First-principles data

Au7CdAl2 (space group I4/mmm) was studied in r²SCAN, where its density equals 14.09 g/cm³, its energy above competing phases equals 3 meV/atom, its cohesive energy equals 3.45 eV/atom and its states at Fermi level equals 0.29 per eV per atom.

Within r²SCAN, Ti3Os (space group Fm-3m) is found to have a density of 8.82 g/cm³, an energy above competing phases of 21 meV/atom, a cohesive energy of 5.97 eV/atom and a states at Fermi level of 0.53 per eV per atom.

Experimentally, MgTi2O4 (spinel, Fd-3m) has a density of 4.05 g/cm³ (pycnometry). MgTi2O4 (space group Fd-3m) (treated as non-magnetic) was studied in r²SCAN, where its density equals 4.05 g/cm³, its cohesive energy equals 6.28 eV/atom and its states at Fermi level equals 0.631 per eV per atom.

Sc3In5 (space group Cmmm) was studied in r²SCAN, where its density equals 6.54 g/cm³, its energy above competing phases equals 22 meV/atom, its cohesive energy equals 3.48 eV/atom and its states at Fermi level equals 0.45 per eV per atom.

Within r²SCAN, BaBe2N2 (space group I4/mcm) is found to have a density of 4.53 g/cm³, an energy above competing phases of -109 meV/atom and a cohesive energy of 4.99 eV/atom.

In the lab, SrTiO3 (Pm-3m) shows a density of 5.13 g/cm³ (isometric, single crystal). Within r²SCAN, cubic SrTiO3 (space group Pm-3m) is found to have a density of 5.11 g/cm³, an energy above competing phases of -46 meV/atom and a cohesive energy of 6.45 eV/atom.

In the lab, FeB (Pnma) shows a density of 6.75 g/cm³. Within r²SCAN, β-FeB is found to have a density of 6.81 g/cm³, an energy above competing phases of 20 meV/atom and a states at Fermi level of 0.42 per eV per atom.

KIrSe2 (space group P-3m1) was studied in r²SCAN, where its density equals 6.97 g/cm³, its energy above competing phases equals -17 meV/atom and its cohesive energy equals 4.03 eV/atom.

Within r²SCAN+U, YCrO4 (space group I41/a) is found to have a density of 4.83 g/cm³ and an energy above competing phases of 10 meV/atom.

Measurements on MgSiP2 (I-42d) find a density of 2.296 g/cm³ (chalcopyrite, X-ray). Within LAK, chalcopyrite MgSiP2 (space group I-42d) is found to have a density of 2.26 g/cm³ and an energy above competing phases of -103 meV/atom.

Experiment gives NH4Fe(SO4)2 (hexagonal, P321) a density of 2.49 g/cm³ (295 K). Within r²SCAN+U+rVV10, NH4Fe(SO4)2 (space group R3) is found to have a density of 2.80 g/cm³ and an energy above competing phases of -23 meV/atom.

Within r²SCAN+rVV10, BaCaMgP2 (space group Cmc21) is found to have a density of 3.34 g/cm³, an energy above competing phases of -33 meV/atom and a cohesive energy of 3.95 eV/atom.